Crystal & Symmetry & System & Theory & Result \\
\hline
Pb2HfZrO6 & P1 & at 3 GPa & GGA-PBEsol & min. optical phonon freq. at Γ (imag. as negative) 19.30 cm-1 \\
SiGeO₄ & #9 & -0.8% (001) biaxial strain & GGA-PBEsol & min. optical phonon freq. at Γ (imag. as negative) 30.98 cm-1; direction-averaged optical dielectric constant 2.510; n_avg (long-wavelength limit, mean over directions) 1.584 \\
chalcopyrite ZnGeAs2 & I-42d & -1% uniaxial strain along [100] & GGA-PBEsol & min. optical phonon freq. at Γ (imag. as negative) 65.96 cm-1 \\
TaMn4Ru & F-43m & - & HSE06 hybrid DFT & min. optical phonon freq. at Γ (imag. as negative) 154.3 cm-1 \\
TiIr₄Al₃ & #139 & - & GGA-PBEsol & min. optical phonon freq. at Γ (imag. as negative) 83.16 cm-1 \\
BeZn₃Te₄ & #121 & +1% (001) biaxial strain & r2SCAN meta-GGA & min. optical phonon freq. at Γ (imag. as negative) 64.53 cm-1; direction-averaged optical dielectric constant 7.611; n_avg (long-wavelength limit, mean over directions) 2.759; refractive index difference ne − no -0.031 \\
FrPtH₂ & #63 & - & r2SCAN meta-GGA & min. optical phonon freq. at Γ (imag. as negative) 14.82 cm-1 \\
Mg₃Zn₄O₇ & #160 & +2% (0001) biaxial strain & r2SCAN meta-GGA & min. optical phonon freq. at Γ (imag. as negative) 50.22 cm-1; direction-averaged optical dielectric constant 3.659; n_avg (long-wavelength limit, mean over directions) 1.913 \\